Computed values

According to HSE06-D3(BJ)//r²SCAN+rVV10, the reaction Y-O-H* + GaMe3 → Y-O-GaMe2* + CH4 (next cycle's ligand exchange; following O-H* + YCp3 → O-Y(C5H5)2* + CpH and then O-Y(C5H5)2* + H2O → O-Y(C5H5)(OH)* + CpH and then O-Y(C5H5)(OH)* + H2O → O-Y(OH)2* + CpH; the grafted Y is bonded to three O and one OH of the surface) on α-cristobalite SiO2(101) slab with 4.9 single Si–OH groups per square nanometer of surface (1.63 nm² cell) (remark: a surface group had already gained or lost an atom, unlike in the equation; the starting fragment isn't quite the equation's) has a computed thin-slab band gap including surface states before the reaction of 6.60 eV, an E_HOMO − E_vac of the slab before the reaction step of -7.75 eV, a lowest unoccupied eigenvalue of the slab prior to the step (E_vac = 0) of -1.15 eV, a computed band gap of the thin slab at the transition state (surface states included) of 5.24 eV, a computed electronic gap of the thin slab model with its surface states following the reaction and release of any volatile product of 4.97 eV and an E_HOMO (slab, vs. vacuum, after reaction, any gas product removed) of -6.40 eV.
At the HSE06-D3(BJ)//r²SCAN+rVV10 level, the etch step *YF + HF(g) → *YF-F + H (on 1 O), where F is shared with Y and Y (HF splitting its H-F bond) on fluorinated C-type (bixbyite) Y2O3(111) with 3.1 μ-F per nm² (at a site with one Y that starts bonded to O at 2.21, O at 2.27, O at 2.30, O at 2.32, O at 2.34 and F at 2.40 Å, 1.94 nm² cell) shows a computed band gap of the thin slab before the reaction step, including surface states of 5.15 eV, an E_HOMO − E_vac of the slab before reaction of -6.79 eV, a vacuum-referenced lowest unoccupied eigenvalue of the slab prior to the step of -1.63 eV and a computed bandgap of the thin slab with surface states in the adsorbed-product configuration of 5.18 eV.
At the r²SCAN+rVV10 level, the etch step H(g) → H (on the site's neighbour Ge), with the surface's Ge-Ge parted (the first reaction of H• near the Ge-Ge back bond of (*Ge)3GeF) on Ge(111):F (1 F per top Ge) (1.25 nm² cell) (remark: a state is metallic, and so sensitive to the k-mesh; its k-points omit Γ, so the gap may be too wide) shows a computed bandgap of the thin slab with surface states in the adsorbed-product configuration of 0.00 eV.
According to HSE06-D3(BJ)//r²SCAN+rVV10, the etch step CH2F2(g) → CH2F (on 1 Ge) + F (on 1 Si) (CH2F2 breaking its C-F bond) on clean Si0.5Ge0.5(100)-p(2×2) with buckled dimers (1.22 nm² cell) (remark: its k-points omit Γ, so the gap may be too wide; one random arrangement of the alloy) has a computed band gap of the thin slab before the reaction step, including surface states of 0.92 eV, an E_HOMO − E_vac of the slab before reaction of -5.42 eV, a vacuum-referenced lowest unoccupied eigenvalue of the slab prior to the step of -4.51 eV, a computed thin-slab band gap including surface states at the transition state of 0.99 eV and a computed bandgap of the thin slab with surface states in the adsorbed-product configuration of 0.85 eV.
At the HSE06-D3(BJ)//r²SCAN+rVV10 level, the etch step (*N)2(*NH)Si(CF3) + HF(g) + H2O(g) → (*N)2SiF(CF3) + *NH2 + H2O(g) (HF breaking the Si-N back bond (to *NH), with H2O as the proton's relay) on β-Si3N4(0001) with surface group densities of 6.0 nm⁻² for NH2 and 6.0 nm⁻² for NH (1.50 nm² cell) (remark: the path runs on past a lower adduct) shows a computed E_LUMO − E_HOMO of the reacted thin slab (surface states counted, any gas product removed) of 4.49 eV, a highest occupied eigenvalue of the reacted slab, referenced to the vacuum level, with no gas-phase products present of -5.38 eV and an E_LUMO − E_vac of the slab (after the step, any gaseous product desorbed) of -0.88 eV.
At the HSE06-D3(BJ)//r²SCAN+rVV10 level, the reaction H2 → H* + H* (dissociative adsorption) on bare wurtzite ZnO(10-10) (1.34 nm² cell) (remark: a product with both H on O may be much lower) shows a computed post-reaction bandgap of the thin slab with surface states included and the products still adsorbed of 2.43 eV.